Computed values

PBEsol run on Y3Se2(11-20) surface in R-3m, 7.8 Å thick layer finished: electronic DOS in a window of about ±0.2 eV centered on the Fermi energy = 0.943 states/eV per atom
HSE06 run on BaGeAs(11-20) surface in P-6m2, 18.3 Å thick layer finished: electronic DOS in a window of about ±0.2 eV centered on the Fermi energy = 0.215 states/eV per atom
PBEsol run on Ta2NbC3 in P-3m1, (10-10) surface, 5.4 Å film finished: electronic DOS in a window of about ±0.2 eV centered on the Fermi energy = 0.407 states/eV per atom
HSE06 run on CuAu5Sn4 in I4, (110) surface, 5.9 Å film (remark: doubtful) finished: electronic DOS in a window of about ±0.2 eV centered on the Fermi energy = 0.327 states/eV per atom
BLYP run on IrNiSi in F-43m finished: electronic DOS in a window of about ±0.2 eV centered on the Fermi energy = 0.417 states/eV per atom, Fermi-surface average of vF = 6.968 10⁵ m/s
r2SCAN+D3(BJ) run on Ti2Se3(010) surface in P2_1/m, 8.8 Å thick layer finished: electronic DOS in a window of about ±0.2 eV centered on the Fermi energy = 0.513 states/eV per atom
LDA run on UCuGe(11-20) surface in P-6m2, 4.1 Å thick layer finished: electronic DOS in a window of about ±0.2 eV centered on the Fermi energy = 2.814 states/eV per atom, degree of spin polarisation around EF = 62.49 %, maximum spin magnetic moment on a single atom = 1.719 Bohr magnetons
r2SCAN run on Y3CuAl5, (10-10) film, about 12 Å thick (on the ordered crystal's own axes), with La for the outermost Y finished: electronic DOS in a window of about ±0.2 eV centered on the Fermi energy = 0.527 states/eV per atom
PBEsol run on Co5Si(101) surface in P4/mmm, 7.4 Å thick layer finished: electronic DOS in a window of about ±0.2 eV centered on the Fermi energy = 1.046 states/eV per atom, degree of spin polarisation around EF = -59.98 %, maximum spin magnetic moment on a single atom = 1.892 Bohr magnetons
TASK run on CoCu in R-3m, (11-20) surface, 7.4 Å film finished: electronic DOS in a window of about ±0.2 eV centered on the Fermi energy = 0.591 states/eV per atom, degree of spin polarisation around EF = -47.25 %, maximum spin magnetic moment on a single atom = 2.082 Bohr magnetons
r2SCAN run on Ta3C2 in R-3c, (10-11) surface, 9.0 Å film finished: electronic DOS in a window of about ±0.2 eV centered on the Fermi energy = 0.519 states/eV per atom
BLYP run on WSi2C3(010) surface in Imm2, 4.8 Å thick layer finished: electronic DOS in a window of about ±0.2 eV centered on the Fermi energy = 0.137 states/eV per atom
PBEsol run on Ba2ZnAl in R3m, (11-20) surface, 6.7 Å film finished: electronic DOS in a window of about ±0.2 eV centered on the Fermi energy = 1.123 states/eV per atom
HSE06 run on Y3Ni2Si2(100) surface in Immm, 8.0 Å thick layer finished: electronic DOS in a window of about ±0.2 eV centered on the Fermi energy = 0.561 states/eV per atom
HSE06 run on Ti4GeC2Bi in P-6m2 finished: electronic DOS in a window of about ±0.2 eV centered on the Fermi energy = 0.439 states/eV per atom
r2SCAN+SOC run on LaRhGe in C2/m, (001) surface, 15.6 Å film finished: electronic DOS in a window of about ±0.2 eV centered on the Fermi energy = 0.487 states/eV per atom
r2SCAN run on PdTe in R3m, (11-20) surface, 16.6 Å film finished: electronic DOS in a window of about ±0.2 eV centered on the Fermi energy = 0.354 states/eV per atom
LDA run on Hf2In5, film, in (100) orientation,, ca. 10 Å thick, outermost indium exchanged for thallium finished: electronic DOS in a window of about ±0.2 eV centered on the Fermi energy = 0.766 states/eV per atom
r2SCAN-L run on IrAlO4 in Cmmm finished: electronic DOS in a window of about ±0.2 eV centered on the Fermi energy = 0.418 states/eV per atom
PBEsol run on CoNi2Zn in R-3m finished: electronic DOS in a window of about ±0.2 eV centered on the Fermi energy = 1.055 states/eV per atom, Fermi-surface average of vF = 2.971 10⁵ m/s, degree of spin polarisation around EF = -55.94 %, G_Hill = 84.09 GPa, VRH Young's modulus = 221.0 GPa, C11 = 339.5 GPa
PBEsol run on PtAs(10-10) surface in P6_3/mmc, 13.4 Å thick layer finished: electronic DOS in a window of about ±0.2 eV centered on the Fermi energy = 0.479 states/eV per atom
LDA run on HfZr2CN2 in I4/mmm, (110) surface, 9.1 Å film finished: electronic DOS in a window of about ±0.2 eV centered on the Fermi energy = 0.219 states/eV per atom
HSE06 run on Ca8Mg2In(100) surface in Imm2, 8.2 Å thick layer finished: electronic DOS in a window of about ±0.2 eV centered on the Fermi energy = 0.765 states/eV per atom
PBEsol run on LaVOSe2(010) surface in C2/m, 5.8 Å thick layer finished: electronic DOS in a window of about ±0.2 eV centered on the Fermi energy = 0.363 states/eV per atom, degree of spin polarisation around EF = 81.88 %, maximum spin magnetic moment on a single atom = 2.069 Bohr magnetons